amorphous oxide of In and Zn in the atomic ratio 1:3, Zn atom (bonded to 4 O; 3.71 Å from the defect) at interstitial H (charge -1; as a hydroxyl; nearest metals Zn at 2.2 Å, Zn at 2.4 Å, Zn at 2.4 Å, Zn at 2.4 Å and Zn at 2.4 Å) by DFT-r2SCAN (remark: such values missed their lab check; a learned potential made the glass; it may ionize in a larger cell; metals trap two of the electrons, and in HSE06 such forms are almost never as stable as charge +1) -> ⁶⁷Zn quadrupole coupling constant (C_Q) 13.8 MHz, EFG asymmetry parameter η 0.21
underdense amorphous InGaZnO₄ of density 5.24 g/cm³, Zn atom (bonded to 4 O; 2.50 Å from the defect) at an O vacancy holding two H (charge +2; as one H on metal and a hydroxyl; the missing O was bonded to 2 Ga and 1 Zn; nearest metals Ga at 1.7 Å, Ga at 1.9 Å, In at 4.0 Å, Ga at 4.0 Å and Zn at 4.2 Å) by HSE06 on r²SCAN geometries (remark: such values missed their lab check; a learned potential made the glass) -> ⁶⁷Zn quadrupole coupling constant (C_Q) 15.7 MHz
In-Ga-Zn oxide (amorphous, 1:1:2 metal atomic ratio), Zn atom (bonded to 4 O at 1.89 to 2.05 Å), quenched, defect-free, sample ID 6 by DFT-r2SCAN (remark: such values missed their lab check; a learned potential made the glass) -> ⁶⁷Zn quadrupole coupling constant (C_Q) -17.2 MHz, EFG asymmetry parameter η 0.63
In-Ga-Zn oxide (amorphous, 4:2:3 metal atomic ratio), Zn atom (bonded to 5 O; to 4 O without the defect; 3.67 Å from the defect) at interstitial H (charge +1; as a hydroxyl; nearest metals Zn at 2.5 Å, Zn at 2.7 Å, Zn at 2.8 Å, In at 2.9 Å and Ga at 3.6 Å) by DFT-r2SCAN (remark: such values missed their lab check; a learned potential made the glass) -> ⁶⁷Zn quadrupole coupling constant (C_Q) -25.1 MHz, EFG asymmetry parameter η 0.82
In-Ga-Zn oxide (amorphous, 1:1:4 metal atomic ratio), Zn atom (bonded to 5 O; to 4 O without the defect; 2.30 Å from the defect) at interstitial H (charge +1; as a hydroxyl; nearest metals Zn at 2.3 Å, Zn at 2.5 Å, Zn at 2.5 Å, In at 2.6 Å and Ga at 2.7 Å) by HSE06 on r²SCAN geometries (remark: such values missed their lab check; a learned potential made the glass) -> ⁶⁷Zn quadrupole coupling constant (C_Q) 14.2 MHz
In-Ga-Zn oxide (amorphous, 2:1:3 metal atomic ratio), Zn atom (bonded to 4 O; to 5 O without the defect; 2.44 Å from the defect) at an O vacancy holding two H (charge +2; as one H on metal and a hydroxyl; the missing O was bonded to 1 In and 2 Zn; nearest metals Zn at 1.9 Å, In at 2.2 Å, Zn at 2.4 Å, In at 3.1 Å and Zn at 3.6 Å) by LAK on r²SCAN geometries (remark: such values missed their lab check; a learned potential made the glass) -> ⁶⁷Zn quadrupole coupling constant (C_Q) 52.8 MHz
In-Ga-Zn oxide (amorphous, 1:3:6 metal atomic ratio), Zn atom (bonded to 4 O; 3.92 Å from the defect) at an O vacancy holding one H (charge -1; as H on metal; the missing O was bonded to 1 Ga and 3 Zn; nearest metals Zn at 1.4 Å, Zn at 1.4 Å, Zn at 1.6 Å, Zn at 3.4 Å and Zn at 3.4 Å) by HSE06 on r²SCAN geometries (remark: such values missed their lab check; a learned potential made the glass; metals trap two of the electrons, and in HSE06 such forms are almost never as stable as charge +1) -> ⁶⁷Zn quadrupole coupling constant (C_Q) -19.6 MHz
amorphous In-Ga-Zn oxide (In:Ga:Zn = 1:3:2), Zn atom (bonded to 4 O; 3.31 Å from the defect) at an O vacancy holding two H (charge 0; as two H on metals; the missing O was bonded to 2 Ga and 1 Zn; nearest metals Ga at 1.9 Å, Ga at 2.0 Å, Zn at 2.2 Å, Ga at 3.1 Å and Ga at 3.2 Å) by LAK on r²SCAN geometries (remark: such values missed their lab check; a learned potential made the glass) -> ⁶⁷Zn quadrupole coupling constant (C_Q) -17.9 MHz
amorphous oxide of In and Zn in the atomic ratio 1:1, Zn atom (bonded to 4 O; 2.00 Å from the defect) at an O vacancy (charge 0; the missing O was bonded to 2 In and 1 Zn; nearest metals In at 1.7 Å, Zn at 2.0 Å, In at 2.2 Å, In at 3.1 Å and Zn at 3.8 Å) by HSE06 on r²SCAN geometries (remark: such values missed their lab check; a learned potential made the glass) -> ⁶⁷Zn quadrupole coupling constant (C_Q) -24.2 MHz
In-Ga-Zn oxide (amorphous, 3:1:2 metal atomic ratio), Zn atom (bonded to 4 O; 2.68 Å from the defect) at an O vacancy (charge +2; the missing O was bonded to 1 In, 1 Ga and 2 Zn; nearest metals Zn at 2.3 Å, In at 2.7 Å, Zn at 2.7 Å, Ga at 2.9 Å and Ga at 3.3 Å) by DFT-r2SCAN (remark: such values missed their lab check; a learned potential made the glass; the sign means little, as η is near 1) -> ⁶⁷Zn quadrupole coupling constant (C_Q) -24.0 MHz, EFG asymmetry parameter η 0.95
amorphous Ga-Zn oxide (Ga:Zn = 1:2), Zn atom (bonded to 4 O at 1.89 to 2.21 Å), defect-free, quenched sample 2 by r²SCAN with semicore states (remark: such values missed their lab check; a learned potential made the glass) -> ⁶⁷Zn quadrupole coupling constant (C_Q) 38.7 MHz
amorphous oxide of Ga and Zn in the atomic ratio 1:1, Zn atom (bonded to 5 O at 1.90 to 2.37 Å), quenched, defect-free, sample ID 1 by DFT-r2SCAN (remark: such values missed their lab check; a learned potential made the glass) -> ⁶⁷Zn quadrupole coupling constant (C_Q) -25.9 MHz, EFG asymmetry parameter η 0.50